{"formula": "Cl6 Pb1 Ru1 Tl1", "sg": "P-31c", "xc": "r2SCAN+rVV10", "net spin moment [μB/atom]": 0.11}
{"formula": "In3 Ir1 Sc4", "sg": "P4/mmm", "xc": "DFT-r2SCAN", "net spin moment [μB/atom]": 0.00}
{"formula": "Cl8 H2 K1 Ru1", "sg": "P-1", "xc": "r2SCAN+rVV10", "net spin moment [μB/atom]": 0.00}
{"formula": "Cr2SnPoO8", "sg": "Cmmm", "xc": "r2SCAN+U", "net spin moment [μB/atom]": 0.00}